DFT results

Crystal & Case & Method & Remark & E$_t$ − E$_V$ (+2/0, m-HfO$_2$) [eV] \\
\hline
O vacancy with added H and F near the interface of monoclinic HfO2(001) on amorphous SiO2 & distance to interface 1 = 0.7 Å, in m-HfO$_2$ & TASK & one site in one model; the same calculation in HSE06 missed its lab check & 2.92 \\